DFT results

## Ba2Si (dibarium silicide) (Pnma), (0 1 0) slab, 7.9 Å thick
DFT-HSE06 results
remark: doubtful
ionization energy: 2.32 eV

## GaAl4P4As (Imm2), (100) surface, 3.9 Å film
DFT-r2SCAN results
ionization energy: 6.15 eV